HISS+SOC predicts that TiNiSi2 (Pmn2_1, orthorhombic) has an average volume per atom of 12.6 Å3/atom.